CdTe, substitutional Cr impurity at the Cd site (Cr_Cd), spin magnetic moments of 4 and 5 μB in charge states 0 and -1, respectively / HISS (remark: such values missed their lab check) / lattice relaxation energy in charge state 0, starting from the relaxed structure of charge state -1: 0.17 eV / Huang–Rhys factor S for relaxation in charge state 0 from the geometry of charge state -1: 18 / accepting-mode phonon energy ħΩ for charge state 0, along the 0/-1 configuration coordinate: 8 meV / lattice relaxation energy in charge state -1, starting from the relaxed structure of charge state 0: 0.18 eV / Huang–Rhys factor S for relaxation in charge state -1 from the geometry of charge state 0: 18 / accepting-mode phonon energy ħΩ for charge state -1, along the 0/-1 configuration coordinate: 8 meV
antipolar Pbca phase of Hf0.5Zr0.5O2 with 3.12% of the cations replaced by La, another 3.12% by Gd and 1.56% of the O atoms removed for charge compensation, fully relaxed Hf15Zr15LaGdO63 supercell, one special quasi-random structure / r2SCAN meta-GGA (remark: not checked against measurements) / minimum pseudocubic lattice parameter: 5.047 Å / intermediate-length cell edge in the pseudocubic setting: 5.117 Å / largest pseudocubic lattice parameter: 5.274 Å
Si, Zn–Sn defect pair (Zn_Si–Sn_Si), ground-state configuration in each charge state / HSE06 hybrid DFT (remark: a charge isn't stable at this strain) / strain-induced change in formation energy of the defect in charge state -2 with the Fermi level at the valence band maximum, most favourable orientation, (001) biaxial strain of -2%: 2 meV / strain-induced change in formation energy of the defect in charge state -2 with the Fermi level at the valence band maximum, most favourable orientation, (001) biaxial strain of +2%: -555 meV
anatase TiO2, substitutional N impurity at the O site (N_O), net magnetization 2 μB (q = +3), 1 μB (q = +2), metastable geometry for q = +3 / DD-r2SCAN (remark: one charge is never the lowest (negative U); one vibration describes it poorly; such values missed their lab check) / Huang–Rhys factor S for relaxation in charge state +3 from the geometry of charge state +2: 52 / accepting-mode phonon energy ħΩ for charge state +3, along the +3/+2 configuration coordinate: 26 meV / Huang–Rhys factor S for relaxation in charge state +2 from the geometry of charge state +3: 50 / accepting-mode phonon energy ħΩ for charge state +2, along the +3/+2 configuration coordinate: 29 meV / FWHM at 0 K of the luminescence from electron capture by a centre of charge +3: 0.49 eV
cubic Y2O3 (space group No. 206), substitutional Hf impurity at the Y site (Hf_Y), at the Y site with 6 O neighbors (average distance 2.28 Å), spin moment 0 μB in the +1 charge state and 1 μB in the 0 charge state, with the +1 charge state in a metastable structure / HSE06 hybrid DFT (remark: such energies were too low in their lab check) / vertical photoionisation energy for electron release from charge state 0: 1.82 eV
dissociation of surface-bound SiI3N(C(CH3)(NCH3))(CH3) into surface-bound SiI2N(C(CH3)(NCH3))(CH3) and I on Ni/Si-terminated NiSi(010) (axes b < a < c) / rev-vdW-DF2 (remark: this method missed its lab check; a lower, chelated state may have been missed) / forward barrier Ea,fwd, referenced to the adsorbed reactant: 0.20 eV
Ti(CH3)2Cp2 adsorbed on Si/Ti-terminated Ti5Si3(0001) / rev-vdW-DF2 (remark: this method missed its lab check; the program warned about an electronic state) / ΔE_ads (negative for stable adsorption): -1.81 eV / formation energy w.r.t. Ti(s) + CH4(g) + H2(g): 9.64 eV
amorphous InGaZnO4 with 6.9 OH per nm², band of the Ga-O stretch of OH bonded to Ga (one mode per cell) at the reacting site before the step O-H* + SiH3(NiPr2) → O-SiH3* + HNiPr2, 1.2 nm² cell / DFT (PBEsol) (remark: such values missed their lab check in r2SCAN+rVV10; one small patch, and a learned potential made the glass) / harm. freq.: 669 cm⁻¹
MgF2(110), reaction Mg* + F* + C2H6(g) → Mg(C2H5)* + HF(g) at a top Mg atom (originally bonded to 5 F), 1.58 nm^2 surface supercell / rev-vdW-DF2//r2SCAN+rVV10 (remark: not checked against measurements) / reaction energy for uptake of the ligand: 3.57 eV
amorphous oxide of Ga and Zn in the atomic ratio 5:1, Ga atom (bonded to 4 O and 1 H; to 5 O without the defect; 2.02 Å from the defect) at an O vacancy holding one H (charge +1; as H on metal; the missing O was bonded to 3 Ga; nearest metals Ga at 1.9 Å, Ga at 2.0 Å, Ga at 2.1 Å, Ga at 3.0 Å and Ga at 3.5 Å) / r2SCAN meta-GGA (remark: not checked against measurements; a learned potential made the glass; without the cell's charged background, about 0.2 eV higher per unit of positive charge; with the core hole its sign may differ) / initial-state Ga 1s core-level shift (CLS) from the mean Ga binding energy in the defect-free film: 0.63 eV / initial-state Ga 1s core-level binding energy shift relative to the same atom in the defect-free structure: 0.58 eV
initially clean W(110) carrying 14.2 O per square nanometre, one impact of a neutral 15 eV Ar atom, impinging along the normal, lateral distances 1.43 Å to O raised 1.2 Å above the top and 1.75 Å to O raised 1.2 Å above the top, 0 K slab, depths referenced to the host's top atom (positive below, negative above) / r2SCAN molecular dynamics (remark: one trajectory, not a mean) / projectile dNN (t = 1.3 fs): 3.36 Å / projectile dNN (t = 8.9 fs): 2.79 Å / projectile dNN (t = 16.6 fs): 2.28 Å / projectile dNN (t = 26.2 fs): 1.96 Å / projectile dNN (t = 43.8 fs): 1.99 Å / projectile dNN (t = 45.7 fs): 2.00 Å
the reaction SiH4* → SiH3* + H* on Rh(111) precovered with 11.9 F per nm², 1.01 nm² cell / harmonic transition-state theory on optB88-vdW//rev-vdW-DF2 (remark: the same calculation in rev-vdW-DF2 missed its lab check on clean surfaces' barriers) / log10 of the reactive sticking coefficient at 300 °C, neglecting site blocking by the layer: -2.1
beta-SiC, substitutional Mg impurity at the Si site (Mg_Si), 3C polytype, charge -1, spin 1/2, about C3v symmetry, nucleus: Mg with 4 C at 2.06 to 2.20 Å, part of the defect, 2.2 Å from the atom with the most spin / HSE06 hybrid DFT (remark: the isotropic part lacks core polarization) / isotropic hyperfine constant a(²⁵Mg): 6.66 MHz / b(²⁵Mg) = (A∥ − a)/2: -3.30 MHz
reaction Ru(Me-amd)2(CO)2* → Ru(CH3NC(CH3)NCH2)(Me-amd)(CO)2* + H* on Ru(0001) precovered with 4.4 C2H5 per nm², 1.59 nm² cell, Me-amd: N,N'-dimethylacetamidinate / RPBE//rev-vdW-DF2 (remark: the layer rearranges into a higher form than its reference, and a lower one may exist; the search may have missed a lower arrangement of the layer) / saddle-point energy with respect to the gaseous reactant: 3.21 eV
SiF(CH3)3(a) → Si(CH3)3(a) + F(a) on the Pt(111) facet / r2SCAN+rVV10//rev-vdW-DF2 (remark: the same calculation in rev-vdW-DF2 missed its lab check) / forward barrier Ea,fwd, referenced to the adsorbed reactant: 1.30 eV / saddle-point energy with respect to the gaseous reactant: 0.69 eV
gas-phase dissociation CoCp(thf) → Co(thf) + Cp, thf: tetrahydrofuran / B2GP-PLYP-D3(BJ)//ωB97X-D3(BJ) (remark: not checked against measurements) / bond strength (BDE, 0 K): 3.73 eV